First-principles data

Q: What does PBEsol ΔSCF on r²SCAN+rVV10 geometries give for an O atom (bonded to O and 2 Zr of the surface) of adsorbed atomic O on clean m-ZrO<sub>2</sub>(-111) (coverage 0.75 per nm²) (remark: its lab check passed, but had no case like this; less sure, as electrons probably drifted into a level that the hole pulls down)?
A: The E<sub>B</sub>(O 1s) (adsorbate-free surface E<sub>vac</sub> = 0, calibrated to one experimental line) is 537.59 eV and the binding energy offset of the oxygen 1s photoemission peak from the substrate's own peak is 2.25 eV.

Q: What does ωB97X-D3(BJ) give for the encounter complex for gas-phase conversion of Mo(CH2CHCH2)4 and AlCl3 into Mo(CH2CHCH2)3Cl and Al(CH2CHCH2)Cl2 by ligand exchange (calculated as a singlet)?
A: The r_Al–C (bond formed during the reaction) is 2.16 angstrom and the Mayer bond order of the Al–C bond formed in the reaction is 0.61.

Task: estimate the rev-vdW-DF2 result for MoO2Cl2 adsorbed on Mo(321) precovered with 12.6 NH per nm² (1.11 nm² cell) (remark: a bond is so stretched that an adsorbate may be little more than its pieces; it may split as it lands).
Answer: net Bader charge of the adsorbate -1.29 e, ΔWF on adsorption 1.14 eV and top harmonic vibrational frequency of the adsorbed species 903 cm-1

Q: What does DD-r²SCAN give for Cd on the Ge site in argutite (GeO<sub>2</sub>) (in its lowest form at each charge) (remark: not checked against measurements)?
A: The relaxation volume for q = -1, E<sub>F</sub> at the VBM is 13.2 Å3 and the relaxation volume in charge state -1 with the Fermi level at the conduction band minimum is 4.8 Å3.

Q: What does r2SCAN give for Tc on Al's site in alpha-Al2O3 (space group R-3c) (net spin 1 μB at charge +3 and 2 μB at charge +2) (remark: one charge would lose its carrier to a band; from an extrapolated curve; such values missed their lab check)?
A: The structural relaxation energy of the q = +3 state from the atomic positions of the q = +2 state is 0.85 eV and the Huang–Rhys S of the final charge state +3 after a vertical transition at the geometry of charge state +2 is 11.

Q: What does LC-ωPBE-D3(BJ)/SMD//B3LYP-D4 give for the splitting of Zr(OH)<sub>3</sub>-OZr(OH)<sub>3</sub> (ZrO<sub>2</sub> model cluster) at the Zr–O bond by H<sub>2</sub>O<sub>2</sub> (its O–O bond remaining unbroken) under aqueous conditions (3 further explicit waters, etchant at 1 mol/L, a path on which the metal first binds the new group) (remark: this method missed its lab check; includes the metal's uptake of water; the metal may hold too few waters; forms with a further bridge, which can be much lower, were left out)?
A: The ΔG of the reactant complex vs. separated reactants (25 °C) is -62.7 kJ/mol, the ΔG of TS1 for Zr-O bond formation at 25 °C with respect to the separate reactants is -49.4 kJ/mol, the Gibbs free energy of the first intermediate (bond intact, new non-water ligand on the metal) relative to the separated reactants at 25 °C is -71.2 kJ/mol, the G<sub>rel</sub> of the 2nd TS (H transfer, 25 °C, reference: reactants at infinite separation) is -71.4 kJ/mol, the ΔG of the second intermediate vs. separated reactants (bond intact, new ligand other than H2O on the metal, 25 °C) is -97.4 kJ/mol and the Gibbs energy of the third transition state relative to the separated reactants (Zr-O forms, Zr-O breaks and H transfer, 25 °C) is -43.8 kJ/mol.

Task: estimate the r²SCAN+rVV10//rev-vdW-DF2 result for CH3CH(CH3)NC(CH2)NCH(CH3)CH3 adsorbed on Al/Cu-terminated η2-CuAl(001) (axes b < c < a) (remark: the same calculation in rev-vdW-DF2 missed its lab check).
Answer: formation energy relative to CH<sub>4</sub>(g), NH<sub>3</sub>(g) and H<sub>2</sub>(g) 5.89 eV

Task: estimate the HSE06 on r²SCAN+rVV10 geometries result for the 180° domain wall on (010) in polar orthorhombic (Pca21) Hf0.806Ce0.194O2 (with the tetragonal pattern kept and the polar layers in register, one random arrangement of 216 sites) (remark: not checked against measurements; a layer may have turned towards the monoclinic phase; the walls aren't all flat).
Answer: domain wall energy 174 mJ/m²

Q: What does LDA give for Ruddlesden-Popper-type Ba<sub>4</sub>Zr<sub>3</sub>O<sub>10</sub> ((001) film at 0% biaxial strain, space group Cmce, the ideal Ruddlesden-Popper cell's axes a ≤ b) (remark: not checked against measurements; its symmetry isn't settled)?
A: The length of lattice vector a is 4.150 angstrom, the b lattice parameter is 4.150 angstrom, the c-axis length is 29.733 angstrom, the cell volume per formula unit is 256.08 Å3 and the average bond angle at the anions bridging octahedra is 173.1 deg.

Task: estimate the PBEsol on rescaled r²SCAN geometries result for a freestanding 0.62-nm-diameter nanowire oriented along the [110] direction of ScAl<sub>2</sub> (space group Fd-3m) (9 atoms per repeat, as Al6Sc3) (remark: not checked against measurements).
Answer: per-atom excess energy E<sub>exc</sub> vs. bulk (0 K) 1.227 eV atom⁻¹ and surface excess energy based on nominal area at 0 K 1.71 J m⁻²

Q: What does r²SCAN ΔSCF on r²SCAN+rVV10 geometries give for a surface Ti atom (bonded to 7 Si, and to N of the adsorbate; 0.1 Å below the adsorbate-free surface's top heavy atom) beside intact adsorbed NH on bare C54-TiSi2(001) (coverage 0.64 per nm²) (remark: its lab check passed, but had no case like this; the thin slab distorts; the surface is metastable, as it has a lower form)?
A: The binding energy offset of the titanium 2p3/2 photoemission peak from the substrate's own peak is 0.39 eV, the Ti 2p3/2 initial-state shift vs. the substrate line is 0.71 eV and the relaxation contribution to the Ti 2p3/2 chemical shift with respect to the substrate peak is -0.32 eV.

Task: estimate the r²SCAN+rVV10 on rescaled r²SCAN geometries result for Cl bound to the Ir vacancy in IrO<sub>2</sub> (space group P4<sub>2</sub>/mnm) (Cl next to 4 O, including the vacancy's formation, Cl taken from Cl2 gas, removed Ir referred to the pure element) (remark: not checked against measurements).
Answer: energy of solution ΔE<sub>sol</sub> (ZPE not included) 5.97 eV and solution energy E<sub>sol</sub> with r²SCAN ZPE 6.00 eV

Task: estimate the PBE0-D3(BJ)//ωB97X-D3(BJ) result for the gas-phase dissociation Zr(SiMe3)(OMe)3 → Zr(SiMe3)(OMe)2 + OCH3 (remark: not checked against measurements).
Answer: ΔE<sub>diss</sub>(0 K) 5.02 eV

Task: estimate the HSE06 result for H in an interstitial position next to W on the Hf site in monoclinic HfO<sub>2</sub> (net spin 1 μB at charge 0 and 2 μB at charge -1) (remark: such barriers missed their lab check, and real ones can be far lower).
Answer: height of the crossing point above the initial-state minimum in the configuration coordinate diagram, electron capture at q = 0 0.01 eV and Marcus activation energy for electron capture by the defect in charge state 0 0.02 eV

Task: estimate the r2SCAN result for an O atom (bonded to 2 Ga and 1 Zn; 3.48 Å from the defect) at an O vacancy (charge 0; the missing O was bonded to 3 Ga; nearest metals Ga at 1.5 Å, Ga at 1.9 Å, Ga at 2.2 Å, Ga at 3.1 Å and Zn at 3.4 Å) in amorphous GaZnO_x (Ga/Zn = 2/1) (remark: not checked against measurements; a learned potential made the glass; includes a lasting rearrangement of the glass; with the core hole its sign may differ).
Answer: initial-state O 1s core-level binding energy shift relative to the O average in the defect-free film -0.39 eV and initial-state O 1s core-level binding energy shift relative to the same atom in the defect-free structure -0.13 eV

Task: estimate the HSE06 on r²SCAN+rVV10 geometries result for polar orthorhombic (Pca21) Hf0.5Zr0.5O2 with Sr on 3.12% of the cation sites and compensating vacancies on 1.56% of the O sites ((111) film at +3% biaxial strain, one quasi-random Zr16Hf15SrO63 cell, uniform polarization reversal with the polar and spacer layers swapping roles) (remark: not checked against measurements; may be too low, as this method's own top may lie elsewhere).
Answer: polarization reversal barrier 19.9 meV per formula unit